phonons at Γ and the response to a field (r2SCAN+rVV10) run on carbon (Immm) finished: ε_static as supplied to AMSET = 5.4, effective polar phonon frequency in energy units = 81 meV
HSE06 run on BiAl2S4 (P4/nnc) finished: highest principal lattice thermal conductivity at room temperature from the Peierls–Boltzmann equation with the HSE06 hybrid functional = 7.43 W/m·K
r2SCAN run on Ti3Cu2O (P4132) finished: V/N = 12.6 Å^3/atom
r2SCAN+rVV10 run on LiCoSbO4 (Imma) finished: ¹²¹Sb Mössbauer quadrupole coupling = 7.08 mm/s
HSE06 run on CuVO3 (C2/c) finished: magnetization M = 0.00 Bohr magnetons per atom
r2SCAN run on Zr4CoGa (P4/mcc) finished: maximum on-site magnetic moment = 0.54 μB, net magnetization = 0.00 T, absolute value of the spin polarization at EF = 0.00 %, energy change from FM to the most stable non-FM ordering = -4 meV per magnetic atom
isotropic Eliashberg theory in r2SCAN run on LaNi2Al5 (Immm) finished: r2SCAN-based isotropic Migdal–Eliashberg critical temperature corrected for spin-orbit interaction where applicable = 0.0 K
r2SCAN run on yttrium indium oxide (R-3) finished: mass density = 6.13 g/cm^3, E_hull (compound itself excluded from the hull) = 53 meV/atom, cohesion energy = 5.82 eV/atom
Boltzmann equation in r2SCAN+U run on Sr5Mn5O13 (P4/m) (remark: without scattering by spins) finished: κ_lat anisotropy ratio (max/min) at room temperature from BTE calculations using r2SCAN with a Hubbard U correction = 1.44, lowest directional κL at room temperature (r2SCAN+U, phonon BTE) = 3.54 W/m·K, average lattice thermal conductivity at room temperature (r2SCAN+U) = 4.06 W/m·K
DD-r2SCANH with spin-orbit coupling run on alpha-mercury sulfide finished: Eg^dir − Eg (DD-r2SCANH) = 0.07 eV
r2SCAN run on Ti2ZnAl (P4/mmm) finished: V/N = 15.8 Å^3/atom
r2SCAN run on GaAl4Sb5 (I-4) finished: mass density = 4.45 g/cm^3, E_hull (compound itself excluded from the hull) = 2 meV/atom, cohesion energy = 3.25 eV/atom